Calculated properties

When Mg1 Sb2 (space group I4₁22, tetragonal) is calculated with perturbation theory (r2SCAN), the high-frequency dielectric constant used as input to AMSET is 13.2.